* alpha-alumina, complex formed by Ge replacing Al and Mg replacing Al, charge +1, spin 1/2, about C1 symmetry, nucleus: Al with 6 O at 1.83 to 2.01 Å, 1.85 Å from the atom with the most spin: DD-PBE0 on HSE06 geometries (remark: HSE06, which gave the structure, may spread the hole too far; the isotropic part lacks core polarization) isotropic ²⁷Al hyperfine coupling a -22.7 MHz, axial ²⁷Al hyperfine coupling b (A∥ = a + 2b) 1.11 MHz
* aluminum nitride, complex formed by O replacing N and Zr replacing Al, charge +1, spin 1/2, about Cs symmetry, nucleus: Al with 4 N at 1.86 to 1.93 Å, 2.95 Å from the atom with the most spin, mean of 2 alike: r2SCAN on HSE06 geometries (remark: the isotropic part lacks core polarization) isotropic ²⁷Al hyperfine coupling a 7.04 MHz, axial ²⁷Al hyperfine coupling b (A∥ = a + 2b) -0.42 MHz